DFT results

a-HfO$_2$ with a surface OH coverage of 6.7 per nm², reaction BuPO3H2 → O2P(OH)Bu* + H* (by O-H scission; BuPO3H2 = butylphosphonic acid), 1.19 nm² of surface per supercell | optB88-vdW//r²SCAN+rVV10 (remark: not checked against measurements; one patch of a glass that a learned potential made) | energy change of reaction from isolated reactants to adsorbed products: -2.25 eV
N$_2$H$_4$(a) → NH$_2$NH(a) + H(a) on the Ru(10-11) facet | r²SCAN+rVV10//rev-vdW-DF2 (remark: not checked against measurements) | reaction energy E$_{rxn}$, non-interacting separate adsorbates: -1.00 eV